Relaxed structures from a DFT study of interstitial O near the interface of HfO2/SiO2 on Si(110)

They can include metastable forms and reference structures, such as a clean host or a free molecule. Learned potentials proposed many of the starting structures, and made any amorphous part.

A periodic cell (H8Hf68O261Si244), relaxed in HSE06:
581
Lattice="10.8885 11.549 0 -10.8885 11.549 0 -0.6497 0.8591 35.8661" pbc="T T T"
Si 2.399 5.865 0.189
Si 2.408 17.408 0.193
Si -2.864 5.998 0.309
Si 1.168 7.915 0.333
Si -4.169 7.977 0.27
Si 6.718 7.98 0.275
Si -8.334 9.867 0.26
Si 2.545 9.861 0.255
Si -2.985 10.048 0.334
Si 7.909 10.043 0.34
Si -2.863 17.554 0.308
Si 1.188 19.463 0.347
Si -4.121 15.521 0.376
Si 6.768 15.512 0.37
Si -4.388 11.941 0.525
Si 6.505 11.934 0.528
Si -2.779 13.606 0.53
Si 8.114 13.6 0.525
Si -8.297 13.694 0.478
Si 2.593 13.689 0.478
Si 1.113 3.95 0.551
Si -9.647 11.779 0.568
Si 1.239 11.777 0.57
Si 1.117 15.496 0.555
Si 3.928 5.97 2.093
Si 3.935 17.515 2.095
Si -5.576 7.911 2.191
Si 5.308 7.912 2.193
Si -6.993 9.803 2.232
Si 3.889 9.802 2.229
Si -1.55 5.983 2.296
Si -0.17 7.923 2.295
Si -1.559 9.861 2.268
Si -5.537 15.623 2.288
Si 5.355 15.617 2.286
Si -1.544 17.534 2.293
Si -0.161 19.472 2.302
Si -1.554 21.408 2.272
Si -1.445 2.101 2.428
Si -5.704 11.761 2.404
Si 5.184 11.757 2.404
Si -1.444 13.65 2.429
Si -6.955 13.732 2.386
Si 3.935 13.728 2.387
Si -0.116 0.175 2.457
Si -0.192 4.061 2.455
Si -0.115 11.722 2.461
Si -0.189 15.609 2.458
Si 2.591 5.992 4.119
Si 2.595 17.539 4.121
Si -2.881 5.999 4.223
Si -4.267 7.898 4.168
Si 1.19 7.896 4.215
Si 6.62 7.898 4.168
Si -8.316 9.798 4.205
Si -2.892 9.814 4.21
Si 2.57 9.797 4.203
Si 7.997 9.812 4.211
Si -4.246 11.739 4.244
Si 6.642 11.737 4.245
Si -4.226 15.625 4.235
Si 6.663 15.622 4.235
Si -2.879 17.549 4.22
Si 1.195 19.444 4.222
Si 1.21 4.093 4.312
Si -9.637 11.736 4.311
Si 1.25 11.736 4.314
Si -8.345 13.71 4.273
Si -2.902 13.673 4.263
Si 2.544 13.709 4.274
Si 7.986 13.67 4.263
Si 1.212 15.641 4.314
Si -1.527 5.99 6.146
Si 3.916 5.982 6.096
Si -5.607 7.894 6.1
Si 5.281 7.893 6.1
Si -6.95 9.817 6.13
Si -1.529 9.813 6.142
Si 3.938 9.815 6.129
Si 5.281 11.75 6.148
Si -5.607 11.751 6.147
Si -5.603 15.614 6.138
Si 5.286 15.613 6.138
Si -1.526 17.539 6.145
Si 3.917 17.53 6.097
Si -1.528 21.361 6.144
Si -1.52 2.131 6.18
Si -0.165 4.069 6.222
Si -0.149 7.897 6.153
Si -0.168 11.744 6.164
Si 10.722 11.744 6.162
Si -6.953 13.688 6.158
Si -1.52 13.681 6.181
Si 3.936 13.687 6.159
Si -0.164 15.619 6.223
Si -0.147 19.445 6.156
Si -2.901 5.986 8.045
Si -4.278 7.892 8.03
Si 6.61 7.891 8.03
Si -9.661 11.746 8.029
Si 1.227 11.746 8.03
Si -2.9 17.535 8.044
Si 1.21 4.053 8.14
Si 2.578 5.967 8.064
Si 1.23 7.906 8.06
Si -8.304 9.826 8.065
Si -2.914 9.811 8.06
Si 2.584 9.825 8.064
Si 7.975 9.81 8.06
Si -4.255 11.755 8.063
Si 6.633 11.754 8.064
Si -8.315 13.683 8.073
Si -2.888 13.682 8.106
Si 2.573 13.683 8.074
Si 8 13.681 8.105
Si -4.251 15.603 8.063
Si 1.211 15.602 8.141
Si 6.638 15.602 8.063
Si 2.579 17.516 8.065
Si 1.231 19.455 8.063
Si -1.473 5.999 9.904
Si -5.643 7.888 9.949
Si 5.245 7.888 9.95
Si -0.192 11.73 9.865
Si -1.473 17.548 9.903
Si -0.192 23.279 9.864
Si -1.484 2.124 10.012
Si 3.913 5.933 10.028
Si -0.138 7.92 9.964
Si -6.979 9.828 10.028
Si -1.536 9.818 9.968
Si 3.909 9.828 10.028
Si -5.622 11.755 9.973
Si 5.266 11.754 9.974
Si -6.996 13.687 10.02
Si -1.484 13.674 10.012
Si 3.892 13.687 10.021
Si -5.584 15.579 10.002
Si 5.305 15.579 10.002
Si 3.914 17.482 10.029
Si -0.138 19.469 9.966
Si -1.536 21.367 9.969
Si -0.162 4.073 10.067
Si -0.162 15.623 10.068
Si -9.768 11.731 11.748
Si 1.121 11.732 11.748
Si -2.803 6 11.79
Si -4.187 7.88 11.773
Si 6.7 7.88 11.775
Si -4.22 11.77 11.845
Si 6.667 11.77 11.846
Si -8.524 13.718 11.845
Si 2.365 13.718 11.846
Si -4.034 15.574 11.795
Si 6.854 15.573 11.797
Si -2.804 17.549 11.789
Si 1.242 7.867 11.871
Si -2.858 9.825 11.927
Si 8.03 9.825 11.928
Si 1.242 19.415 11.873
Si 2.541 5.939 11.98
Si -8.371 9.843 11.963
Si 2.517 9.844 11.962
Si -2.785 13.608 11.972
Si 8.103 13.608 11.973
Si 2.542 17.488 11.982
Si 1.027 4.069 12.121
Si 1.027 15.618 12.122
Si -5.517 15.653 13.518
Si 5.371 15.651 13.52
Si -5.737 11.984 13.594
Si 5.151 11.984 13.596
Si -7.052 13.894 13.586
Si 3.836 13.894 13.589
Si -5.509 8.006 13.67
Si 5.378 8.007 13.672
Si -6.793 9.923 13.733
Si 4.094 9.923 13.736
Si -0.139 11.709 13.692
Si -0.14 23.258 13.692
Si -1.612 5.992 13.791
Si 4.069 6.006 13.789
Si -0.083 7.779 13.775
Si -1.404 9.684 13.828
Si -1.613 17.539 13.792
Si 4.07 17.554 13.791
Si -0.085 19.326 13.775
Si -1.405 21.233 13.828
Si -1.674 1.895 14.102
Si -0.453 3.987 14.137
Si -1.673 13.444 14.101
Si -0.453 15.535 14.138
O -9.669 11.859 14.665
O 1.221 11.856 14.664
H -5.02 12.237 14.845
H 5.87 12.239 14.845
H -2.6 6.202 14.886
H -2.602 17.749 14.885
O -4.541 8.332 14.955
O 6.344 8.331 14.959
O -7.595 14.333 15.113
O 3.293 14.333 15.115
O 0.823 7.794 15.179
O -5.257 15.509 15.185
O 5.631 15.507 15.187
O 0.821 19.336 15.18
O 3.508 5.476 15.278
O -2.147 9.329 15.263
O 3.509 17.025 15.281
O -2.149 20.878 15.263
O -7.037 9.707 15.359
O 3.846 9.708 15.361
O -2.645 13.021 15.392
O 8.245 13.022 15.395
O 0.231 4.224 15.646
O 0.234 15.772 15.646
Si -6.78 15.583 15.83
Si 4.108 15.582 15.834
Si -3.621 9.228 15.925
Si 7.266 9.229 15.926
O -4.042 10.789 16.101
O 6.845 10.79 16.099
Si -9.647 11.523 16.232
Si 1.241 11.526 16.232
O 0.42 10.141 16.368
O 0.422 21.685 16.362
Si 0.913 8.613 16.558
Si -3.271 12.13 16.618
Si 7.617 12.13 16.62
Si 0.914 20.158 16.556
Si -7.455 9.9 16.884
Si 3.432 9.903 16.887
O -8.205 11.337 16.92
O 2.682 11.341 16.922
O -10.395 12.677 17.012
O 0.494 12.684 17.009
Si -0.149 4.49 17.182
O 2.407 8.671 17.174
Si -0.146 16.039 17.183
O 2.41 20.215 17.169
O -1.505 5.369 17.346
O -3.705 8.494 17.345
O 7.185 8.5 17.348
O -1.502 16.921 17.343
O -6.843 15.469 17.418
O 4.045 15.467 17.422
O -4.351 12.963 17.519
O 6.538 12.962 17.522
O -2.103 11.646 17.632
O 8.784 11.641 17.633
O -0.057 8.021 17.676
O -0.053 19.569 17.678
O -0.48 3.152 18.018
O 1.036 5.246 17.985
O -0.479 14.704 18.021
O 1.039 16.795 17.986
O -6.378 9.912 18.09
O 4.51 9.918 18.092
Si 0.47 1.92 18.392
Si 0.471 13.469 18.392
O -3.846 5.885 18.636
O -3.842 17.436 18.636
Si -2.258 5.748 18.701
Si -2.254 17.301 18.699
O -8.962 13.856 18.996
O 1.927 13.854 18.999
O -1.913 7.323 19.15
Si 6.516 13.348 19.104
Si -4.371 13.35 19.1
O -1.91 18.875 19.15
Hf -4.039 7.935 19.173
Si -0.414 7.995 19.228
Hf -4.036 19.487 19.176
Si -0.411 19.546 19.23
O -3.583 14.715 19.334
O 7.301 14.714 19.339
Hf -7.239 15.262 19.332
Hf 3.646 15.258 19.336
Hf -1.771 11.128 19.486
Hf 9.119 11.126 19.487
O -0.113 1.01 19.635
Si 1.232 5.532 19.589
Si -6.666 9.483 19.648
O -0.112 12.557 19.633
Si 1.235 17.082 19.589
O -6.118 7.909 19.663
O 4.772 7.914 19.662
Si 4.226 9.489 19.651
O -5.879 13.605 19.738
O 5.008 13.601 19.742
O 2.817 5.561 19.815
O 2.82 17.109 19.817
O -3.174 9.621 19.876
O 7.719 9.618 19.888
O 0.576 6.974 19.98
O -0.517 9.432 19.962
O -3.624 12.162 19.962
O 7.266 12.161 19.966
O 0.578 18.523 19.981
O -0.512 20.984 19.961
O -1.906 4.984 20.082
O -8.154 9.8 20.128
O 2.738 9.804 20.134
O -1.9 16.534 20.078
O 0.558 4.362 20.467
O 0.564 15.91 20.468
O -5.877 16.337 20.484
O 5.008 16.329 20.497
Hf -3.905 4.551 20.72
O -5.652 10.129 20.722
O 5.243 10.133 20.723
Hf -3.902 16.103 20.712
O -4.197 6.721 21.007
O -4.195 18.273 21.007
Hf -9.28 13.006 21.06
Hf 1.605 13.002 21.062
O -7.891 14.492 21.115
O 2.993 14.489 21.119
Hf 4.481 6.644 21.407
Hf 4.483 18.191 21.414
O -1.857 11.283 21.524
O 9.037 11.283 21.524
Hf -3.976 10.763 21.596
Hf 6.916 10.768 21.604
O -7.72 12.028 21.792
O 3.164 12.025 21.797
Hf -0.805 4.657 21.919
Hf -0.802 16.2 21.916
O 3.08 7.962 22.021
O -10.17 11.197 21.98
O 0.714 11.194 21.984
Hf 4.582 13.645 21.971
Hf -6.303 13.65 21.969
O 3.086 19.514 22.023
O -1.351 7.444 22.104
Hf -8.408 9.994 22.137
Hf 2.476 9.99 22.143
O -4.51 14.615 22.051
O 6.379 14.608 22.06
O -1.356 19.008 22.097
Hf -0.905 9.43 22.231
Hf -0.9 20.985 22.234
O -2.825 5.027 22.512
O -2.818 16.578 22.504
O -3.103 9.207 22.592
O -5.236 12.006 22.622
O 5.643 12.001 22.629
O -3.102 20.768 22.615
O -1.453 2.885 22.705
O -1.454 14.423 22.691
O 1.008 2.159 22.807
O 3.395 5.57 22.774
Hf -3.162 7.117 22.811
O 1.001 13.703 22.811
O 3.391 17.124 22.786
Hf -3.161 18.669 22.807
O 0.938 8.776 22.941
O 0.944 20.328 22.939
O 0.518 5.537 22.976
O 0.505 17.101 22.978
O -5.29 7.386 23.1
O 5.597 7.394 23.096
Hf -0.762 12.425 23.231
Hf 10.129 12.429 23.223
Hf 1.767 6.97 23.445
Hf 1.773 18.521 23.447
O -7.135 14.443 23.707
Hf -3.323 14.444 23.744
O 3.751 14.434 23.713
O -7.113 10.013 23.758
O 3.761 10.004 23.768
O 8.209 12.512 23.842
Hf 7.561 14.441 23.751
O -1.101 10.493 23.89
O -2.674 12.516 23.866
O -1.089 22.049 23.893
O -4.914 16.236 24.434
O 5.969 16.214 24.455
Hf -6.876 16.4 24.513
Hf 4.006 16.381 24.522
Hf -6.019 8.481 24.618
Hf 4.872 8.472 24.623
O -4.618 10.115 24.625
O 6.249 10.111 24.634
Hf -5.937 11.667 24.566
Hf 4.934 11.666 24.572
Hf -8.983 13.843 24.726
Hf 1.892 13.846 24.728
O -2.566 18.231 24.743
O -2.568 6.696 24.753
O 3.325 7.076 24.821
O -4.85 13.41 24.809
O 6.048 13.394 24.819
O 3.324 18.65 24.831
O -10.701 12.71 24.989
O 0.177 12.711 25.005
O -7.767 12.331 25.25
O 2.111 4.275 25.265
O 0.666 6.78 25.349
O 3.103 12.328 25.25
O 2.083 15.825 25.255
Hf -2.628 10.526 25.403
Hf 8.248 10.517 25.386
O 0.682 18.344 25.358
O -2.95 3.502 25.649
O -2.933 15.052 25.627
Hf -3.753 5.429 26.018
O -5.036 7.074 25.996
O -1.231 9.18 25.977
Hf -3.762 16.977 26.004
O -5.034 18.642 26.002
O -1.263 20.707 25.962
Hf -1.104 7.308 26.122
Hf -1.107 18.843 26.112
O 8.887 12.006 26.427
O -2.014 12.026 26.457
O -6.395 9.22 26.585
O 4.479 9.218 26.604
O -5.666 11.788 26.622
O 5.196 11.781 26.63
O 3.894 16.949 26.648
O 3.934 5.435 26.685
Hf 1.756 5.66 26.791
Hf -4.419 13.83 26.75
Hf 6.439 13.871 26.753
Hf 1.752 17.216 26.794
O -9.302 13.577 26.875
O 1.586 13.612 26.884
Hf -11.003 12.065 27.019
Hf -0.121 12.087 27.05
O -3.538 9.872 27.086
O 7.336 9.889 27.086
O 4.41 14.097 27.225
O -2.328 6.13 27.332
O -6.462 14.068 27.303
O -2.327 17.665 27.324
O -9.164 10.812 27.358
O 1.709 10.846 27.369
Hf -7.665 12.332 27.416
Hf 3.222 12.351 27.412
O -4.642 15.742 27.37
O 6.237 15.796 27.424
Hf -6.446 7.334 27.454
Hf 4.435 7.378 27.479
O 2.394 7.563 27.534
O 0.125 4.714 27.578
O 0.137 16.241 27.571
O 2.426 19.079 27.603
Hf -5.194 10.212 27.912
Hf 5.692 10.228 27.927
O -0.176 7.451 28.001
O -0.16 18.982 27.987
O 2.447 4.414 28.34
Hf 1.104 9.042 28.268
Hf 1.107 20.582 28.276
O -0.476 1.769 28.423
Hf -6.467 15.745 28.398
Hf 4.396 15.735 28.425
O -0.507 10.482 28.492
O -4.019 13.045 28.492
O 6.835 13.061 28.487
O -0.446 13.336 28.47
O 2.456 16.102 28.466
O -0.5 22.018 28.47
Hf 1.009 3.022 28.701
Hf 1.026 14.609 28.706
O -5.576 8.508 28.927
Hf -1.13 5.688 28.984
O 5.304 8.521 28.96
O -6.614 11.434 29.016
O 4.257 11.441 29.018
Hf -1.14 17.233 28.982
O -5.405 17.533 28.97
O 4.906 17.614 29.023
O 4.064 6.25 29.301
O -8.324 13.325 29.287
O 2.614 13.39 29.27
O -2.638 4.619 29.729
O 8.07 11.254 29.75
O -2.631 16.135 29.709
O -2.829 11.231 29.792
Si -1.329 10.649 29.888
Si -1.322 22.217 29.862
Si -3.568 12.659 29.982
Si 7.315 12.669 29.969
O 0.203 4.348 30.13
O 1.801 8.952 30.052
O 0.198 15.928 30.133
O 1.762 20.508 30.071
O 4.681 14.847 30.325
O -6.239 14.889 30.324
O -1.499 9.172 30.424
O -1.495 20.749 30.417
Hf -5.513 7.238 30.621
Hf -6.807 12.702 30.581
Hf 4.092 12.695 30.589
O -2.543 13.716 30.615
O 8.324 13.737 30.608
O -1.166 6.72 30.678
Hf 5.357 7.326 30.725
O -1.248 18.286 30.655
O -0.408 23.106 30.845
O -0.411 11.524 30.882
O 6.018 12.449 30.895
O -4.879 12.48 30.895
O -3.648 7.641 30.961
Si -2.715 3.733 31.066
Si -2.709 15.264 31.055
O -3.68 19.321 31.058
Si -2.084 7.914 31.223
Si -2.093 19.514 31.238
O -6.887 8.387 31.387
Si 2.399 8.53 31.509
O 4.003 8.491 31.493
Si 2.41 20.043 31.495
O 0.442 13.899 31.626
O 0.455 2.345 31.667
Si 0.06 3.922 31.704
Si 0.055 15.476 31.7
Si -5.676 15.618 31.718
Si 5.204 15.6 31.718
O -5.935 17.188 31.738
O 4.877 17.153 31.697
O 1.825 7.073 31.923
O -4.089 15.403 31.867
O 6.797 15.432 31.886
O 1.79 18.609 31.922
O -1.495 4.074 32.1
O -7.58 11.797 32.137
O 3.297 11.785 32.133
Si -11.08 12.474 32.138
Si -0.198 12.489 32.141
O -1.5 15.628 32.095
O 1.913 9.565 32.636
O 1.105 4.696 32.657
O 1.099 16.231 32.668
O 2.014 21.079 32.656
O -1.958 8.298 32.79
O -6.461 14.71 32.831
O 4.429 14.68 32.829
O -1.89 19.888 32.796
O -1.586 12.691 32.94
O 9.304 12.665 32.933
Si -8.591 11.038 33.144
Si 2.273 11.053 33.145
O -10.01 11.798 33.12
O 0.884 11.865 33.146
Si 1.299 6.226 33.183
Si 1.294 17.763 33.193
O -0.167 6.653 33.672
O -0.171 18.182 33.695
Si -1.316 7.677 34.108
Si -1.301 19.232 34.119
O 2.277 6.43 34.481
Si -1.924 12.717 34.511
Si 8.974 12.704 34.507
Si -6.525 14.641 34.457
Si 4.364 14.626 34.457
O 2.281 17.972 34.482
O -8.133 10.937 34.708
O 2.747 10.92 34.701
O -2.443 6.863 34.929
H -5.721 8.797 34.947
H 5.171 8.802 34.948
O -2.719 11.35 34.892
O 8.181 11.34 34.9
O 8.159 14.044 34.932
O -2.74 14.057 34.933
O -8.066 14.641 34.942
O 2.823 14.632 34.943
O -2.458 18.435 34.914
O -0.643 8.839 35.014
O -5.844 13.271 35.006
O 5.044 13.257 35.009
O -5.764 15.984 34.974
O 5.126 15.971 34.967
O -0.625 20.383 35.033
O -0.501 1.249 35.242
H -0.479 4.635 35.277
O -0.521 12.805 35.263
H -0.478 16.181 35.285
